crystal  space group  system  theory  remark  result
InAlS2  Cm  -  TM  -  conduction-band effective mass 0.32 m₀
AgAuIn2Te8  P-1  -  DFT-LDA  -  calculated bandgap energy 0.0 eV
ZnCl₂  -  atomically thin sheet, both in-plane lattice constants changed by -0.75%  PBEsol+U  without LO-TO splitting  ω_max(Γ) 284 1/cm
orthorhombic BaZnPbGa₂  Imm2  -  rMS-RPBEl  -  electronic DOS in a window of about ±0.2 eV centered on the Fermi energy 0.322 states/eV per atom
monoclinic IrRh₅Al₈  P2/m  +1.5% isotropic strain within the (001) plane  PET-OMat-S (machine-learned potential)  -  volume per atom 15 Å³/atom
trigonal LaErCu₂Si₂  P-3m1  -  SevenNet-0 (machine-learned potential)  -  lowest optical phonon frequency at Γ (imaginary shown as negative) 70.95 1/cm
orthorhombic CoNiCu₃  Imm2  -  EAM (force field)  without LO-TO splitting  ω_max(Γ) 287 1/cm
hexagonal Mg₂CdBN₃  P6₃/mmc  -  r2SCAN meta-GGA  -  modulus of rigidity (Hill average) 29.23 GPa; Hill Young's modulus EH 80.37 GPa; c11 149.5 GPa; c12 110.3 GPa; c13 49.95 GPa; c33 245.7 GPa
La2PbHfO6  R3  -  vdW-DF-C09  doubtful: it includes the strain energy of another functional's geometry  ΔEf -3.3 eV/atom
V3Co  Pm-3n  -2% uniaxial strain along [001]  DFT (PBEsol)  -  volume per atom 12 Å³/atom
Hf2PdSb3  P-4m2  -  PET-OMat-S (machine-learned potential)  -  bulk modulus 95 GPa
trigonal GaAl₄BSb₆  P3m1  -  r2SCAN meta-GGA  -  volume per atom 28 Å³/atom
monoclinic Y₂C₃N₆  C2/m  +2% uniaxial strain parallel to [010]  HSE06 hybrid DFT  -  lattice parameter a 14.19 Å; unit-cell parameter b 3.861 Å; cell length c 5.195 Å; density 3.495 g/cm³; average nearest-neighbor distance 1.421 Å; min. Y–1NN distance 2.331 Å
orthorhombic C₄H₁₀N₂O₄  Pccn  +1% isotropic strain within the (010) plane  HISS  doubtful  hole conductivity effective mass (directional harmonic mean) 2.924 m₀
tetragonal Co₂Ag₃Al₃  P4/mmm  -  DFT-LDA  -  magnetic moment per atom 0.1 μ_B/atom
In3GaN4  P3m1  -  r2SCAN meta-GGA  -  volume per atom 15 Å³/atom
hexagonal LaFe₃Ge₂  P6₃/mmc  NSP calculation  vdW-DF2  -  volume per atom 18 Å³/atom
Cs3AlF6  I4/mmm  -  DFT (PBEsol)  doubtful  hole conductivity effective mass (directional harmonic mean) 3.702 m₀
monoclinic Cu₄Al₂InBS₈  C2  -1% isotropic strain within the (001) plane  r2SCAN meta-GGA  -  maximum first-shell bond length around copper 2.415 Å; out-of-plane strain normal to (001) 0.835 %
Hg5Al2  I4/mmm  at 2.5 GPa  OFR2  -  589 nm reflectivity 87.17 %; index of refraction n for 589 nm light 1.320; k (589 nm) 5.981; index of refraction n for 193 nm light 0.402; k (193 nm) 1.329
orthorhombic HfCuGa₂  Cmcm  under 8 GPa  r2SCAN+D3(BJ)  -  volume per atom 15 Å³/atom
tetragonal YAu₄Mg₂  I4/mmm  -  PET-OMAD-S (machine-learned potential)  -  ΔEf -0.7 eV/atom
monoclinic Ag₂CoAu₉  C2/m  -  r2SCAN meta-GGA  -  electronic DOS in a window of about ±0.4 eV centered on the Fermi energy 0.301 states/eV per atom; spin polarisation of the electronic states near the Fermi level -14.96 %; highest spin moment of any atom 1.933 Bohr magnetons
orthorhombic In₄AlP₄Sb  Imm2  -3% isotropic strain within the (001) plane  r2SCAN meta-GGA  -  median ħω of optical transitions 4.365 eV; strain energy per atom 14.74 meV/atom; mean biaxial stress (tension positive) -3.097 GPa